* iridium incorporated at one Si lattice site 6.1 Å beneath the CoSi2(111) surface (Si-terminated): rev-vdW-DF2 Ir height above the topmost atoms of the clean surface -6.05 angstrom, distance of Ir from the ideal lattice position 0.04 angstrom, d_min(Ir–Co) 2.34 angstrom, d_min(Ir–Si) 2.68 angstrom, Ir Bader charge -0.54 e, greatest distance moved by a host atom 0.09 angstrom
* substitutional Ir atom in the top layer of W(110): rev-vdW-DF2 Ir height above the topmost atoms of the clean surface -0.08 angstrom, distance of Ir from the ideal lattice position 0.08 angstrom, d_min(Ir–W) 2.66 angstrom, Ir Bader charge -1.10 e, greatest distance moved by a host atom 0.04 angstrom